Calculated properties

The (103) surface of YCo2Si2 (I4/mmm) (no spin) was studied in r²SCAN, where its surface energy equals 1.93 J/m2.
Within r²SCAN, the (11-20) surface of Zr3Re5Os (R-3) is found to have a surface energy of 2.87 J/m2.
Within r²SCAN, the (11-20) surface plane of Sr3MgZrO6 (R-3c, No. 167) is found to have a surface energy of 1.00 J/m2.
Within r²SCAN, the (210) surface plane of Pb2Os2O7 (Fd-3m, No. 227) (remark: perhaps lowered by a distortion) is found to have a surface energy of 0.61 J/m2.
The (112) surface of SrLaMgSbO6 (P21) was studied in r²SCAN (remark: may be polar), where its surface energy equals 1.52 J/m2.
The (101) surface plane of CaYSi2Te6 (P21, No. 4) was studied in r2SCAN+rVV10, where its surface energy equals 0.42 J/m2.
The (131) surface plane of ScAgAl3 (Cmmm, No. 65) was studied in r²SCAN, where its surface energy equals 1.08 J/m2.
The (100) surface of SnO2 (Pbcn) was studied in r2SCAN+rVV10, where its surface energy equals 1.82 J/m2.